First-principles data

Crystal; Space group; Case; Theory; Remark; Result; measured
LiSbS2; Pnma; at a pressure of 3 GPa; evGW@r²SCAN; -; "strong-absorption onset (α = 10 μm⁻¹) 3.179 eV; 589 nm reflectivity 24.39 %; refractive index n (λ = 589 nm) 2.951; optical constant k at λ = 589 nm 0.000; refractive index n (λ = 193 nm) 1.897; optical constant k at λ = 193 nm 2.369"; -
AlScPAs; Cm; -; DFT-PBEsol; -; "strong-absorption onset (α = 10 μm⁻¹) 1.062 eV; 589 nm reflectivity 50.67 %; refractive index n (λ = 589 nm) 4.259; optical constant k at λ = 589 nm 2.622; refractive index n (λ = 193 nm) 1.311; optical constant k at λ = 193 nm 2.457"; -
SnSeTe; I212121; -; DFT-PBEsol; doubtful: it relaxed to a cell whose proportions differ from the given one's by over 8%; "strong-absorption onset (α = 10 μm⁻¹) 1.239 eV; 589 nm reflectivity 32.08 %; refractive index n (λ = 589 nm) 3.011; optical constant k at λ = 589 nm 1.282; refractive index n (λ = 193 nm) 1.325; optical constant k at λ = 193 nm 1.818"; -
thortveitite-type Sc2Ge2O7; C2/m; -; hybrid DFT (HSE06); -; "strong-absorption onset (α = 10 μm⁻¹) 6.908 eV; 589 nm reflectivity 7.883 %; refractive index n (λ = 589 nm) 1.781; optical constant k at λ = 589 nm 0.000; refractive index n (λ = 193 nm) 2.198; optical constant k at λ = 193 nm 0.010"; refractive index 1.847
calcium tin oxide CaSnO3; P4/mbm; -; DFT (r2SCAN); -; "strong-absorption onset (α = 10 μm⁻¹) 4.485 eV; 589 nm reflectivity 11.00 %; refractive index n (λ = 589 nm) 1.992; optical constant k at λ = 589 nm 0.000; refractive index n (λ = 193 nm) 2.438; optical constant k at λ = 193 nm 0.459"; -
strontium oxide SrO; P63/mmc; (11-20) in-plane biaxial strain of +2%, no out-of-plane cell relaxation; DFT (r2SCAN); -; "strong-absorption onset (α = 10 μm⁻¹) 4.150 eV; 589 nm reflectivity 10.73 %; refractive index n (λ = 589 nm) 1.974; optical constant k at λ = 589 nm 0.000; refractive index n (λ = 193 nm) 1.704; optical constant k at λ = 193 nm 0.741"; unstrained SrO (Fm-3m): refractive index 1.87 (at 589.3 nm, 293 K)
cesium niobium nitride CsNbN2; Fd-3m; -; DFT (r2SCAN); -; "strong-absorption onset (α = 10 μm⁻¹) 2.283 eV; 589 nm reflectivity 28.76 %; refractive index n (λ = 589 nm) 3.301; refractive index n (λ = 193 nm) 1.924; optical constant k at λ = 193 nm 1.050"; -
Al2In3AsSb4; Imm2; -; DFT-PBEsol; -; "strong-absorption onset (α = 10 μm⁻¹) 1.410 eV; 589 nm reflectivity 42.30 %; refractive index n (λ = 589 nm) 4.113; optical constant k at λ = 589 nm 1.540; refractive index n (λ = 193 nm) 0.717; optical constant k at λ = 193 nm 2.119"; -